| Crystal | System | Functional | Remark | ΔE$_B$(Hf 4f7/2) relative to the substrate line [eV] | ΔBE_initial(Hf 4f7/2) vs. substrate peak [eV] | Relaxation contribution to the Hf 4f7/2 chemical shift with respect to the substrate peak [eV] |
|---|---|---|---|---|---|---|
| amorphous HfO$_2$ with a surface fluorine density of 6.7 nm⁻² | surface Hf atom (bonded to 5 O, F and H; 3.4 Å below the adsorbate-free surface's top heavy atom) beside intact adsorbed SiHMe3, coverage 0.84 × 10¹⁴ cm⁻² | r2SCAN ΔSCF on r2SCAN+rVV10 geometries | its lab check passed, but had no case like this; one small patch, and a learned potential made the glass; the surface is metastable, as it has a lower form; less sure for a transition metal in a compound | 0.62 | 0.58 | 0.04 |